At the r2SCAN+rVV10 level, HfRuTaO7 (Pna21) shows a volume of 11.7 Å³/atom.
At the r²SCAN level, Co₈LaCa₇N₈ (P4̄m2) shows a volume of 15.1 Å³/atom.